According to r2SCAN, AuAl2 (Fm-3m) (fluorite-type structure, in shear on (001) along [100], other stresses relaxed) (remark: the structure may change to another form before the highest stress) has a ΔV/V<sub>0</sub> at shear strain γ = 26.2% of -3.0 % and a ΔV/V<sub>0</sub> at shear strain γ = 28% of -3.2 %.